Calculated properties

CdCu2S2SnTe2 [Fmm2, No. 42], (111)-oriented surface, outermost layer half a plane of S, subsurface Cd; r2SCAN+rVV10; work function 4.91 eV
Pb3SbZr5 [P63/mcm, No. 193], (0001)-oriented surface, outermost layer Zr3Pb3, subsurface Zr2Sb; DFT (r2SCAN); work function 3.86 eV
AlGaN2V4 [P-6m2, No. 187], (10-11)-oriented surface, outermost layer half a plane of N, subsurface Ga; DFT (r2SCAN); work function 4.28 eV
Ba7Pd3Sr [Cm, No. 8], (110)-oriented surface, outermost layer Pd, subsurface BaSr; r2SCAN+rVV10; work function 2.97 eV
Ga2MgMnRh4 [P4/mmm, No. 123], (001)-oriented surface, outermost layer MgGa, subsurface 2 Rh; DFT (r2SCAN); work function 2.43 eV
In5Sr4Y [P4/mmm, No. 123], (100)-oriented surface, outermost layer 5 In, subsurface Sr4Y; DFT (r2SCAN); work function 3.99 eV
Ru3Sb2Zr2 [R3m, No. 160], (01-12)-oriented surface, outermost layer Ru, subsurface 2 Zr; DFT (r2SCAN); work function 3.80 eV
BCuSe2 [C2/m, No. 12], (100)-oriented surface, outermost layer Cu2Se2, subsurface B; DFT (r2SCAN); work function 5.58 eV
C2OZr3 [C2/m, No. 12], (001)-oriented surface, outermost layer CO2, subsurface 3 Zr; DFT (r2SCAN); work function 6.24 eV
Ge3Se4 [C2/m, No. 12], (001)-oriented surface, outermost layer Se, subsurface Ge; DFT (r2SCAN); work function 5.34 eV
Ge2Ti [P6222, No. 180], (10-10)-oriented surface, outermost layer half a plane of Ge, subsurface Ti; DFT (r2SCAN); work function 4.33 eV
O24TiV15 [P1, No. 1], (1-11)-oriented surface, outermost layer 8 O, subsurface 8 V; DFT (r2SCAN); work function 3.80 eV
GeLa4Sb2Se [P2/m, No. 10], (001)-oriented surface, outermost layer half a plane of GeSe, subsurface 2 La; r2SCAN+rVV10; work function 4.36 eV
C3N2Zr8 [C2/m, No. 12], (001)-oriented surface, outermost layer half a plane of C, subsurface 4 Zr; DFT (r2SCAN); work function 4.67 eV
B2CHoNi2 [I4/mmm, No. 139], (112)-oriented surface, outermost layer B, subsurface HoNi2C; DFT (r2SCAN); work function 4.09 eV
Ge2Pt2Sr [P4/nmm, No. 129], (101)-oriented surface, outermost layer 2 Sr, subsurface PtGe; DFT (r2SCAN); work function 2.05 eV
Ga5NSr6 [R-3c, No. 167], (10-11)-oriented surface, outermost layer Ga, subsurface Ga, Sr, SrGa (out of Sr2Ga) and Sr; DFT (r2SCAN); work function 2.91 eV
Ca2PdGe3 [P6/mmm], (11-20) surface, ending in half a plane of CaGe2 over CaPdGe; DFT (r2SCAN); work function 3.72 eV
MgPd5Sc4 [P4/mmm, No. 123], (001)-oriented surface, outermost layer Mg, subsurface Pd; DFT (r2SCAN); work function 3.25 eV
B25Mg2 [P-4n2, No. 118], (110)-oriented surface, outermost layer 2 B, subsurface 2 B and 2 B; DFT (r2SCAN); work function 4.66 eV
Y6Zn23 [Fm-3m, No. 225], (100)-oriented surface, outermost layer Y4Zn3, subsurface 4 Zn; DFT (r2SCAN); work function 3.42 eV
NiSe3U [Pnma, No. 62], (010)-oriented surface, outermost layer half a plane of Ni, subsurface Se; DFT (r2SCAN); work function 5.27 eV
PSb3Zr5 [P63/mcm, No. 193], (10-11)-oriented surface, outermost layer Zr2P, subsurface ZrSb; DFT (r2SCAN); work function 3.83 eV
Al10CeFe2 [Cmcm, No. 63], (110)-oriented surface, outermost layer 3 Al, subsurface 2 Al; DFT (r2SCAN); work function 3.94 eV
CoEr3Si3 [C2/m, No. 12], (010)-oriented surface, outermost layer CoEr3Si3, subsurface CoEr3Si3; DFT (r2SCAN); work function 3.76 eV
Au2Te2Y7 [Imm2, No. 44], (010)-oriented surface, outermost layer Y, subsurface Y and Y; DFT (r2SCAN); work function 3.31 eV
BaCdSb2 [I4/mmm, No. 139], (001)-oriented surface, outermost layer half a plane of Ba, subsurface 2 Sb; r2SCAN+rVV10; work function 1.22 eV
AuBaPtSn2 [P4/nmm, No. 129], (001)-oriented surface, outermost layer half a plane of Ba, subsurface Pt; DFT (r2SCAN); work function 1.78 eV
In4MgMnSe8 [R3m, No. 160], (10-11)-oriented surface, outermost layer half a plane of In, subsurface Mg; r2SCAN+rVV10; work function 5.34 eV
C40 Si2V [P6422, No. 181], (10-11)-oriented surface, outermost layer half a plane of Si, subsurface Si; DFT (r2SCAN); work function 4.72 eV; vs measured: Si2V (P6222): work function = 3.2 eV (298 K)
Mo3V4W [Pmmm, No. 47], (011)-oriented surface, outermost layer VMo, subsurface VMo and VMo; DFT (r2SCAN); work function 3.85 eV
CuRh4Sc3 [R-3m, No. 166], (0001)-oriented surface, outermost layer half a plane of Rh, subsurface Sc; DFT (r2SCAN); work function 3.69 eV